Computed values

We ran r2SCAN on Al2CO (I-42d) (+2% uniaxial strain along [100]) and found that its c lattice constant is 9.147 Å, its ρ$_{calc}$ is 3.041 g/cm^3, its mean distance to the closest neighbouring atom is 1.922 Å, its min. Al–1NN distance is 1.909 Å, its maximum distance from Al to its first-shell neighbors is 1.973 Å and its average strain perpendicular to the loading direction is -0.767 %. Experiment gives unstrained Al2CO (wurtzite type, P63mc) a density of 3.09 g/cm³ (X-ray density, x-ray diffraction).
When TlIn3H4S4 (P1) is calculated with r²SCAN+D3(BJ) (remark: doubtful), the c lattice constant is 10.96 Å.